crystal, space group, system, measured, theory, remark, result
hexagonal SrTe, P63/mmc, -, -, PBEsol on HSE06 bands with spin–orbit coupling, -, "μn (directional avg., T = 300 K) 50.75 cm² V⁻¹ s⁻¹; electron mobility in the ab plane at room temperature 55.83 cm² V⁻¹ s⁻¹; c-axis electron mobility at room temperature 40.60 cm² V⁻¹ s⁻¹; longitudinal electron mobility (parallel to stress, 300 K) 55.83 cm² V⁻¹ s⁻¹; mean transverse electron mobility (⊥ to the loading axis, 300 K) 48.21 cm² V⁻¹ s⁻¹; direction-averaged hole drift mobility at room temperature 60.80 cm² V⁻¹ s⁻¹"
tetragonal C2Ga4SSe, I-4, -, -, PBEsol on HSE06 bands with spin–orbit coupling, -, "μn (directional avg., T = 300 K) 263.1 cm² V⁻¹ s⁻¹; electron mobility in the ab plane at room temperature 309.6 cm² V⁻¹ s⁻¹; c-axis electron mobility at room temperature 170.0 cm² V⁻¹ s⁻¹; direction-averaged hole drift mobility at room temperature 91.83 cm² V⁻¹ s⁻¹; hole mobility perpendicular to the c axis at room temperature 96.44 cm² V⁻¹ s⁻¹; μh,c (300 K) 82.61 cm² V⁻¹ s⁻¹"
rhombohedral AlAsInP, R3m, ε_biax = +1% in the (0001) plane, -, PBEsol on HSE06 bands with spin–orbit coupling, -, "μn (directional avg., T = 300 K) 2589 cm² V⁻¹ s⁻¹; average electron mobility in the strained plane at room temperature 2738 cm² V⁻¹ s⁻¹; electron mobility μ⊥ (perpendicular to the strained plane, T = 300 K) 2290 cm² V⁻¹ s⁻¹; direction-averaged hole drift mobility at room temperature 127.1 cm² V⁻¹ s⁻¹; μh (strain-plane average, 300 K) 115.7 cm² V⁻¹ s⁻¹"
rhombohedral IrRbS2, R-3m, -, -, PBEsol on HSE06 bands with spin–orbit coupling, -, "μn (directional avg., T = 300 K) 115.4 cm² V⁻¹ s⁻¹; electron mobility in the ab plane at room temperature 143.5 cm² V⁻¹ s⁻¹; c-axis electron mobility at room temperature 59.12 cm² V⁻¹ s⁻¹; direction-averaged hole drift mobility at room temperature 20.12 cm² V⁻¹ s⁻¹; hole mobility perpendicular to the c axis at room temperature 25.89 cm² V⁻¹ s⁻¹; μh,c (300 K) 8.586 cm² V⁻¹ s⁻¹"
tetragonal AgIn2PS2, I-4m2, -, -, PBEsol on HSE06 bands with spin–orbit coupling, -, "μn (directional avg., T = 300 K) 865.4 cm² V⁻¹ s⁻¹; electron mobility in the ab plane at room temperature 871.0 cm² V⁻¹ s⁻¹; c-axis electron mobility at room temperature 854.3 cm² V⁻¹ s⁻¹; direction-averaged hole drift mobility at room temperature 55.57 cm² V⁻¹ s⁻¹; hole mobility perpendicular to the c axis at room temperature 57.26 cm² V⁻¹ s⁻¹; μh,c (300 K) 52.18 cm² V⁻¹ s⁻¹"
tetragonal AlBN2, P-4m2, under an applied pressure of 7.5 GPa, -, PBEsol on HSE06 bands with spin–orbit coupling, -, "μn (directional avg., T = 300 K) 704.2 cm² V⁻¹ s⁻¹; electron mobility in the ab plane at room temperature 820.6 cm² V⁻¹ s⁻¹; c-axis electron mobility at room temperature 471.3 cm² V⁻¹ s⁻¹; direction-averaged hole drift mobility at room temperature 97.09 cm² V⁻¹ s⁻¹; hole mobility perpendicular to the c axis at room temperature 110.0 cm² V⁻¹ s⁻¹; μh,c (300 K) 71.28 cm² V⁻¹ s⁻¹"
trigonal Al2AsBP2, P3m1, ε_biax = +1% in the (0001) plane, -, PBEsol on HSE06 bands with spin–orbit coupling, -, "μn (directional avg., T = 300 K) 432.8 cm² V⁻¹ s⁻¹; average electron mobility in the strained plane at room temperature 425.7 cm² V⁻¹ s⁻¹; electron mobility μ⊥ (perpendicular to the strained plane, T = 300 K) 447.0 cm² V⁻¹ s⁻¹; direction-averaged hole drift mobility at room temperature 268.0 cm² V⁻¹ s⁻¹; μh (strain-plane average, 300 K) 370.5 cm² V⁻¹ s⁻¹; μh (300 K, perpendicular to the strained plane) 63.03 cm² V⁻¹ s⁻¹"
cadmoselite (CdSe), -, -0.75% [11-20] uniaxial strain, "unstrained CdSe (P63mc): electron mobility 650 cm²/(V s) (298 K), hole mobility 50 cm²/(V s) (300 K)", PBEsol on HSE06 bands with spin–orbit coupling, -, "μn (directional avg., T = 300 K) 737.0 cm² V⁻¹ s⁻¹; longitudinal electron mobility (parallel to stress, 300 K) 729.0 cm² V⁻¹ s⁻¹; mean transverse electron mobility (⊥ to the loading axis, 300 K) 741.0 cm² V⁻¹ s⁻¹; direction-averaged hole drift mobility at room temperature 42.03 cm² V⁻¹ s⁻¹; longitudinal hole mobility μh (along the stress, T = 300 K) 56.08 cm² V⁻¹ s⁻¹; mean hole mobility transverse to the applied stress at room temperature 35.00 cm² V⁻¹ s⁻¹"
rhombohedral GaInO4Zn, R3m, -, "GaInO4Zn (amorphous): electron mobility 2.5 cm²/(V s) (Hall mobility, low-quality film (low laser fluence), as deposited, 3-5e19 carriers per cm3), electron mobility 20.8 cm²/(V s) (7.7e+19 carriers per cm³, 298 K, Hall mobility, n-type, nominal target composition, film Zn content differs, van der Pauw)", PBEsol on HSE06 bands with spin–orbit coupling, -, "μn (directional avg., T = 300 K) 324.9 cm² V⁻¹ s⁻¹; electron mobility in the ab plane at room temperature 342.8 cm² V⁻¹ s⁻¹; c-axis electron mobility at room temperature 289.1 cm² V⁻¹ s⁻¹"
WZ InP, -, ε_biax = -0.8% in the (11-20) plane, "unstrained InP (cubic, F-43m): electron mobility 4600 cm²/(V s) (300 K); unstrained InP (phase not stated): hole mobility 150 cm²/(V s) (300 K, pure material)", PBEsol on HSE06 bands with spin–orbit coupling, -, "μn (directional avg., T = 300 K) 3524 cm² V⁻¹ s⁻¹; average electron mobility in the strained plane at room temperature 3582 cm² V⁻¹ s⁻¹; electron mobility μ⊥ (perpendicular to the strained plane, T = 300 K) 3408 cm² V⁻¹ s⁻¹; direction-averaged hole drift mobility at room temperature 196.7 cm² V⁻¹ s⁻¹; μh (strain-plane average, 300 K) 234.1 cm² V⁻¹ s⁻¹; μh (300 K, perpendicular to the strained plane) 122.0 cm² V⁻¹ s⁻¹"
trigonal CdMgO3Zn, P3m1, +1.5% [1-100] uniaxial strain, -, PBEsol on HSE06 bands with spin–orbit coupling, -, "μn (directional avg., T = 300 K) 206.4 cm² V⁻¹ s⁻¹; longitudinal electron mobility (parallel to stress, 300 K) 187.8 cm² V⁻¹ s⁻¹; mean transverse electron mobility (⊥ to the loading axis, 300 K) 215.8 cm² V⁻¹ s⁻¹"
rhombohedral AuSe2Y, R-3m, -, -, PBEsol on HSE06 bands with spin–orbit coupling, -, "μn (directional avg., T = 300 K) 25.36 cm² V⁻¹ s⁻¹; electron mobility in the ab plane at room temperature 23.05 cm² V⁻¹ s⁻¹; c-axis electron mobility at room temperature 29.99 cm² V⁻¹ s⁻¹; direction-averaged hole drift mobility at room temperature 91.03 cm² V⁻¹ s⁻¹; hole mobility perpendicular to the c axis at room temperature 75.88 cm² V⁻¹ s⁻¹; μh,c (300 K) 121.3 cm² V⁻¹ s⁻¹"
trigonal SSeZr, P3m1, -, -, PBEsol on HSE06 bands with spin–orbit coupling, -, "μn (directional avg., T = 300 K) 30.55 cm² V⁻¹ s⁻¹; electron mobility in the ab plane at room temperature 38.11 cm² V⁻¹ s⁻¹; c-axis electron mobility at room temperature 15.44 cm² V⁻¹ s⁻¹; direction-averaged hole drift mobility at room temperature 68.97 cm² V⁻¹ s⁻¹; hole mobility perpendicular to the c axis at room temperature 89.12 cm² V⁻¹ s⁻¹; μh,c (300 K) 28.68 cm² V⁻¹ s⁻¹"
cubic HNZr, F-43m, -, -, PBEsol on HSE06 bands with spin–orbit coupling, -, "μn (directional avg., T = 300 K) 143.5 cm² V⁻¹ s⁻¹; direction-averaged hole drift mobility at room temperature 36.61 cm² V⁻¹ s⁻¹"
ScGaAl2N4, Pmm2, +4.5% biaxial strain in the (001) plane, -, PBEsol on HSE06 bands with spin–orbit coupling, -, "μn (directional avg., T = 300 K) 358.3 cm² V⁻¹ s⁻¹; average electron mobility in the strained plane at room temperature 344.4 cm² V⁻¹ s⁻¹; electron mobility μ⊥ (perpendicular to the strained plane, T = 300 K) 386.0 cm² V⁻¹ s⁻¹"
rhombohedral N2SiZn, R3m, under +2.25% shear between [1-100] and [0001], -, PBEsol on HSE06 bands with spin–orbit coupling, -, "μn (directional avg., T = 300 K) 757.9 cm² V⁻¹ s⁻¹; direction-averaged hole drift mobility at room temperature 47.66 cm² V⁻¹ s⁻¹"
tetragonal BaS2, I4/mcm, -, -, PBEsol on HSE06 bands with spin–orbit coupling, doubtful: the result may have an error that comes from the set-up or the analysis, "μn (directional avg., T = 300 K) 26.57 cm² V⁻¹ s⁻¹; electron mobility in the ab plane at room temperature 19.11 cm² V⁻¹ s⁻¹; c-axis electron mobility at room temperature 41.48 cm² V⁻¹ s⁻¹"
trigonal GeSi2, P-3m1, under an applied pressure of 1 GPa, -, PBEsol on HSE06 bands with spin–orbit coupling, doubtful, "μn (directional avg., T = 300 K) 1336 cm² V⁻¹ s⁻¹; electron mobility in the ab plane at room temperature 1358 cm² V⁻¹ s⁻¹; c-axis electron mobility at room temperature 1293 cm² V⁻¹ s⁻¹; direction-averaged hole drift mobility at room temperature 1301 cm² V⁻¹ s⁻¹; hole mobility perpendicular to the c axis at room temperature 1448 cm² V⁻¹ s⁻¹; μh,c (300 K) 1007 cm² V⁻¹ s⁻¹"
rhombohedral AlBP2, R3m, under an applied pressure of 4.5 GPa, -, PBEsol on HSE06 bands with spin–orbit coupling, doubtful, "μn (directional avg., T = 300 K) 561.2 cm² V⁻¹ s⁻¹; electron mobility in the ab plane at room temperature 476.6 cm² V⁻¹ s⁻¹; c-axis electron mobility at room temperature 730.3 cm² V⁻¹ s⁻¹; direction-averaged hole drift mobility at room temperature 338.1 cm² V⁻¹ s⁻¹; hole mobility perpendicular to the c axis at room temperature 454.7 cm² V⁻¹ s⁻¹; μh,c (300 K) 105.0 cm² V⁻¹ s⁻¹"
orthorhombic Al3GaN4, Amm2, +1% [100] uniaxial strain, "Al0.75Ga0.25N (alloy, P63mc): electron mobility 26 cm²/(V s) (film, 5.6e+18 carriers per cm³, n-type, Si-doped)", PBEsol on HSE06 bands with spin–orbit coupling, -, "μn (directional avg., T = 300 K) 553.0 cm² V⁻¹ s⁻¹; longitudinal electron mobility (parallel to stress, 300 K) 542.7 cm² V⁻¹ s⁻¹; mean transverse electron mobility (⊥ to the loading axis, 300 K) 558.1 cm² V⁻¹ s⁻¹; direction-averaged hole drift mobility at room temperature 34.23 cm² V⁻¹ s⁻¹; longitudinal hole mobility μh (along the stress, T = 300 K) 44.80 cm² V⁻¹ s⁻¹; mean hole mobility transverse to the applied stress at room temperature 28.95 cm² V⁻¹ s⁻¹"
tetragonal Al3As2Sb, I-4m2, -, -, PBEsol on HSE06 bands with spin–orbit coupling, -, "μn (directional avg., T = 300 K) 370.1 cm² V⁻¹ s⁻¹; electron mobility in the ab plane at room temperature 425.4 cm² V⁻¹ s⁻¹; c-axis electron mobility at room temperature 259.5 cm² V⁻¹ s⁻¹; direction-averaged hole drift mobility at room temperature 569.0 cm² V⁻¹ s⁻¹; hole mobility perpendicular to the c axis at room temperature 681.6 cm² V⁻¹ s⁻¹; μh,c (300 K) 343.9 cm² V⁻¹ s⁻¹"
luzonite-type Ga3InN4, -, -, -, PBEsol on HSE06 bands with spin–orbit coupling, -, "μn (directional avg., T = 300 K) 2260 cm² V⁻¹ s⁻¹; longitudinal electron mobility (parallel to stress, 300 K) 2260 cm² V⁻¹ s⁻¹; mean transverse electron mobility (⊥ to the loading axis, 300 K) 2260 cm² V⁻¹ s⁻¹; direction-averaged hole drift mobility at room temperature 55.73 cm² V⁻¹ s⁻¹; longitudinal hole mobility μh (along the stress, T = 300 K) 55.73 cm² V⁻¹ s⁻¹; mean hole mobility transverse to the applied stress at room temperature 55.73 cm² V⁻¹ s⁻¹"
trigonal Li2NaP2Y, P-3m1, -, -, PBEsol on HSE06 bands with spin–orbit coupling, -, "μn (directional avg., T = 300 K) 71.76 cm² V⁻¹ s⁻¹; electron mobility in the ab plane at room temperature 82.15 cm² V⁻¹ s⁻¹; c-axis electron mobility at room temperature 50.97 cm² V⁻¹ s⁻¹; direction-averaged hole drift mobility at room temperature 103.0 cm² V⁻¹ s⁻¹; hole mobility perpendicular to the c axis at room temperature 46.63 cm² V⁻¹ s⁻¹; μh,c (300 K) 215.8 cm² V⁻¹ s⁻¹"
rhombohedral AlInN2, R3m, ε_biax = +1.5% in the (10-10) plane, -, PBEsol on HSE06 bands with spin–orbit coupling, -, "μn (directional avg., T = 300 K) 1376 cm² V⁻¹ s⁻¹; average electron mobility in the strained plane at room temperature 1450 cm² V⁻¹ s⁻¹; electron mobility μ⊥ (perpendicular to the strained plane, T = 300 K) 1228 cm² V⁻¹ s⁻¹; direction-averaged hole drift mobility at room temperature 71.56 cm² V⁻¹ s⁻¹; μh (strain-plane average, 300 K) 28.47 cm² V⁻¹ s⁻¹; μh (300 K, perpendicular to the strained plane) 157.7 cm² V⁻¹ s⁻¹"
chalcopyrite N2SnZn, -, +2% [001] uniaxial strain, "N2SnZn (amorphous): electron mobility 0.988 cm²/(V s) (film, Hall mobility, n-type, annealed at 300 °C, X-ray amorphous with 5-10 nm crystallites, Hall effect)", PBEsol on HSE06 bands with spin–orbit coupling, -, "μn (directional avg., T = 300 K) 2364 cm² V⁻¹ s⁻¹; longitudinal electron mobility (parallel to stress, 300 K) 2282 cm² V⁻¹ s⁻¹; mean transverse electron mobility (⊥ to the loading axis, 300 K) 2406 cm² V⁻¹ s⁻¹; direction-averaged hole drift mobility at room temperature 81.44 cm² V⁻¹ s⁻¹; longitudinal hole mobility μh (along the stress, T = 300 K) 73.26 cm² V⁻¹ s⁻¹; mean hole mobility transverse to the applied stress at room temperature 85.54 cm² V⁻¹ s⁻¹"
tetragonal Al2InN4Sc, P-4m2, under an applied pressure of 7.5 GPa, -, PBEsol on HSE06 bands with spin–orbit coupling, -, "μn (directional avg., T = 300 K) 620.0 cm² V⁻¹ s⁻¹; electron mobility in the ab plane at room temperature 602.4 cm² V⁻¹ s⁻¹; c-axis electron mobility at room temperature 655.1 cm² V⁻¹ s⁻¹; direction-averaged hole drift mobility at room temperature 34.16 cm² V⁻¹ s⁻¹; hole mobility perpendicular to the c axis at room temperature 38.99 cm² V⁻¹ s⁻¹; μh,c (300 K) 24.51 cm² V⁻¹ s⁻¹"
chalcopyrite BeN2Si, I-42d, ε_biax = -0.75% in the (100) plane, -, PBEsol on HSE06 bands with spin–orbit coupling, doubtful, "μn (directional avg., T = 300 K) 1439 cm² V⁻¹ s⁻¹; average electron mobility in the strained plane at room temperature 1294 cm² V⁻¹ s⁻¹"
OsGaAl, I4mm, -, -, PBEsol on HSE06 bands with spin–orbit coupling, -, "μn (directional avg., T = 300 K) 130.6 cm² V⁻¹ s⁻¹; electron mobility in the ab plane at room temperature 104.8 cm² V⁻¹ s⁻¹; c-axis electron mobility at room temperature 182.3 cm² V⁻¹ s⁻¹; direction-averaged hole drift mobility at room temperature 586.7 cm² V⁻¹ s⁻¹; hole mobility perpendicular to the c axis at room temperature 440.8 cm² V⁻¹ s⁻¹; μh,c (300 K) 878.4 cm² V⁻¹ s⁻¹"
tetragonal N2SrTi, P4/nmm, -, -, PBEsol on HSE06 bands with spin–orbit coupling, "doubtful: differences from other cells or methods may come from unequal k-meshes, smearings or other settings", "μn (directional avg., T = 300 K) 153.8 cm² V⁻¹ s⁻¹; electron mobility in the ab plane at room temperature 230.6 cm² V⁻¹ s⁻¹; c-axis electron mobility at room temperature 0.034 cm² V⁻¹ s⁻¹; direction-averaged hole drift mobility at room temperature 81.81 cm² V⁻¹ s⁻¹; hole mobility perpendicular to the c axis at room temperature 103.2 cm² V⁻¹ s⁻¹; μh,c (300 K) 38.93 cm² V⁻¹ s⁻¹"
ZnGa2SnN4, I-4, -, -, PBEsol on HSE06 bands with spin–orbit coupling, -, "μn (directional avg., T = 300 K) 1749 cm² V⁻¹ s⁻¹; electron mobility in the ab plane at room temperature 1759 cm² V⁻¹ s⁻¹; c-axis electron mobility at room temperature 1730 cm² V⁻¹ s⁻¹; direction-averaged hole drift mobility at room temperature 70.55 cm² V⁻¹ s⁻¹; hole mobility perpendicular to the c axis at room temperature 69.74 cm² V⁻¹ s⁻¹; μh,c (300 K) 72.18 cm² V⁻¹ s⁻¹"
wurtzite BeO, -, -1% [11-20] uniaxial strain, -, PBEsol on HSE06 bands with spin–orbit coupling, -, "μn (directional avg., T = 300 K) 449.7 cm² V⁻¹ s⁻¹; longitudinal electron mobility (parallel to stress, 300 K) 432.2 cm² V⁻¹ s⁻¹; mean transverse electron mobility (⊥ to the loading axis, 300 K) 458.4 cm² V⁻¹ s⁻¹"
rhombohedral MgSe2Sr, R-3m, -, -, PBEsol on HSE06 bands with spin–orbit coupling, -, "μn (directional avg., T = 300 K) 76.14 cm² V⁻¹ s⁻¹; electron mobility in the ab plane at room temperature 75.48 cm² V⁻¹ s⁻¹; c-axis electron mobility at room temperature 77.44 cm² V⁻¹ s⁻¹; average electron mobility in the strained plane at room temperature 75.48 cm² V⁻¹ s⁻¹; electron mobility μ⊥ (perpendicular to the strained plane, T = 300 K) 77.45 cm² V⁻¹ s⁻¹; direction-averaged hole drift mobility at room temperature 39.65 cm² V⁻¹ s⁻¹"